crystal & space group & case & theory & result \\
\hline
Gd3Os2O10 & P-1 & - & DFT-r2SCAN & mean Gd Bader volume 14.3 Å^3; mean Os Bader volume 9.8 Å^3; mean O Bader volume 12.1 Å^3 \\
MgNi2Si & Pnma & - & DFT-r2SCAN & imaginary part of the interband dielectric function at 0.5 eV 72; imaginary part of the interband dielectric function at 0.75 eV 53; imaginary part of the interband dielectric function at 1 eV 32; imaginary part of the interband dielectric function at 1.25 eV 29; imaginary part of the interband dielectric function at 1.5 eV 23; imaginary part of the interband dielectric function at 2 eV 15 \\
cubic Na$_{8}$SnSb$_{4}$ & Fd-3m, #227 & 121Sb Mössbauer spectroscopy & r2SCAN+rVV10 & Sb isomer shift relative to InSb 0.66 mm/s; Sb quadrupole coupling constant -14.46 mm/s; V$_{zz}$ at the Sb nucleus 33.0 ×10²¹ V/m²; EFG asymmetry (Sb) 0.00 \\
monoclinic Hf$_{2}$RhIrBi$_{2}$ & Pm, #6 & - & DFT-r2SCAN & electron effective mass m* 0.07 mₑ \\
orthorhombic RbCuPu$_{2}$Se$_{4}$ & Cmcm, #63 & - & r2SCAN+rVV10 & average partial charge on rubidium by Bader partitioning 0.80 e; average partial charge on copper by Bader partitioning 0.35 e; average partial charge on plutonium by Bader partitioning 1.71 e; average partial charge on selenium by Bader partitioning -1.14 e \\
monoclinic Ba$_{2}$ZnGe$_{2}$ & C2/m, #12 & - & DFT-r2SCAN & lightness in the CIE L*a*b* color space 77; a* 1; b* (CIELAB color) 0.00; C* 1 \\
rhombohedral Ca$_{2}$Y$_{2}$Rh$_{3}$ & R-3m, #166 & - & DFT-r2SCAN & free-carrier plasma frequency 3.18 eV; rms Fermi velocity ⟨v_F²⟩^(1/2) 4.50 ×10⁵ m/s; ρ$_{0λ}$ product 23.0 ×10⁻¹⁶ Ω m²; minimum plasma frequency 2.82 eV; maximum plasma energy ħω_p 3.34 eV; ρλ product along the best axis 21.1 ×10⁻¹⁶ Ω m² \\
RaGa2Br6 & R3 & - & r2SCAN+rVV10 & formation energy per atom -1.36 eV/atom \\